Calculations on AlSr2GeAs (P21/m) with DFT-PBEsol yield a heat of formation of -0.69 eV per atom.
With DFT-HSE06, we obtain for neutral tungsten on the tantalum site (12-fold site) in Ta-Nb-W compound Ta2NbW5 (Pmm2) (32-atom host supercell, chemical potentials taken from the elemental phases) (remark: doubtful: it includes the strain energy of another functional's geometry) a defect formation enthalpy ΔHf of -0.04 eV.
Calculations on Pd4Ni4PtFeMn2 (P1) with DFT-r2SCAN yield a volume of 13.2 Å³/atom.
With rVV10, we obtain for substitutional magnesium on the scandium site (3-fold site) in Sc2Ge3S3Te3 (R3m) (substitution level 1/6) a substitutional energy of 0.70 eV.